Calculated properties

compound; symmetry; case; method; remark; result
Pb6SnS7; R-3; -; MACE-MPA-0 (machine-learned potential); -; compression modulus 50 GPa
ordered InTe0.375Se0.5S0.125; Pm; As-on-Te substitution (As_Te) (site 1 of 3), 1 in 6; r2SCAN+D3(BJ); -; "a 7.123 Å; unit cell dimension b 4.133 Å; lattice parameter c 16.88 Å; average distance from the dopant site to its 3 nearest neighbors 2.594 Å; ΔV/V (per-atom volumes) -2.104 %"
AcHO2; P21/m; (100) surface, 13.0 Å film; LDA; -; ionisation energy 4.73 eV
Cu3Ta2O8; P-1; -; HSE06; not the ground state; computed band gap 3.05 eV
BaIrGa6; P4/mmm; -; r2SCAN; -; near-Fermi-level density of states (DOS, window half-width ≈ 0.4 eV) 0.376 states/eV per atom
CoOsF6; R-3; -; PBEsol; -; "c44 34.23 GPa; maximum site-projected spin moment 2.566 μ_B; polycrystalline longitudinal sound velocity 2.861 km s⁻¹; transverse acoustic velocity vT in polycrystalline form 1.967 km s⁻¹; θD^el 269.4 K"
La2Ag2Al3; C2/m; Pb-on-Al substitution (Pb_Al) (5-fold site), 1 in 12; MACE-MPA-0 (machine-learned potential); -; substitution energy 0.39 eV
LaCu4AsP2; P4/nmm; neutral P-on-Cu antisite defect (P_Cu), 32-atom cell, from the pure elements; HSE06; doubtful: it includes the strain energy of another functional's geometry; formation energy 2.54 eV